Calculated properties

We ran r2SCAN on P6_3mc GaN with a substitutional F_N concentration of 6.1×10²⁰ cm⁻³ (1.39% of N sites) (periodic array of neutral dopants, at the undoped r2SCAN lattice, second-lowest competing form, site symmetry m) (remark: not checked against measurements) and found that its energy relative to the preferred form with site symmetry m is 0.01 eV, its mean bond distance between the fluorine atom and its first neighbours is 2.238 Å, its smallest first-neighbour distance around fluorine is 1.917 Å, its longest bond length around F is 2.867 Å and its deviation of the fluorine position from the ideal site is 1.09 Å.